Computed values

With transition-state theory on optB88-vdW//r2SCAN+rVV10, we obtain for the reaction Ru(tmm)(CO)3 → C7H5O3Ru* + H* (by C-H scission; Ru(tmm)(CO)3 = tricarbonyl(trimethylenemethane)ruthenium) at a full inhibitor layer of butyltrihydroxysilane (bound by Si(nBu)(OH)3 → SiC4H11O3* + ½ H2; 5.1 per nm²) on bare Ru(0001) (1.57 nm² cell, gas at 10 Pa) (remark: not checked against measurements; from a constrained structure, not a true saddle; the final products' energy is unknown; the inhibitors move aside, over an unknown barrier; with estimated vibrations) a log₁₀ of the net reaction rate per surface site (s⁻¹) at 150 °C, side reactions ignored of -46.0, a log₁₀ of the net reaction rate per surface site (s⁻¹) at 250 °C, side reactions ignored of -37.5 and a log₁₀ of the net reaction rate per surface site (s⁻¹) at 350 °C, side reactions ignored of -31.6.
Calculations on the reaction C2H3O2* + H2 → AcOH + H* at a full inhibitor layer of acetic acid (bound by AcOH + OH* → C2H3O2* + H2O; 3.4 per nm²) on amorphous WO3 with an OH density of 4.1 nm⁻², as a model of native W oxide (1.46 nm² periodic slab model) with optB88-vdW//r2SCAN+rVV10 (remark: r2SCAN+rVV10 missed its lab check on layers' densities and losses; from a constrained structure, not a true saddle; one patch of a glass that a learned potential made; the reference surface relaxed to a lower form) yield an activation barrier from the adsorbed state of 1.19 eV and an E_TS − E(separated reactants) of 1.03 eV.